formula; space group; theory; remark; calculated E_gap [eV]
ordered Cd0.2Hg0.8S; I-4; r²SCAN; doubtful: the gap is so narrow that the bands may be crossed or inverted; 0.1
Sr3Ca3HfO8; C2/m; GGA-PBEsol; -; 3.8